{"formula": "SnGe5", "sg": "P2_1", "xc": "GGA-PBEsol", "volume [A^3/atom]": 21.9}